DFT results

We ran PBE on a (11-20) slab of 1T-NiTe2 (3.9 Å thick film) and found that its surface energy γ is 0.4 J m⁻².
We ran PBEsol on the (110) surface of L10 AuCu (P4/mmm) (4.0 Å film) (remark: doubtful: it includes the strain energy of another functional's geometry) and found that its surface energy γ is 1.5 J m⁻².
When a (001) slab of CdSbS2Cl (No. 62) (6.4 Å thick film) is calculated with PBE, the surface energy γ is 0.3 J m⁻².
When a (110) slab of ordered PbS0.4Se0.6 (No. 12) (8.2 Å thick film) is calculated with r2SCAN+rVV10 (remark: doubtful: it includes the strain energy of another functional's geometry), the surface energy γ is 0.5 J m⁻².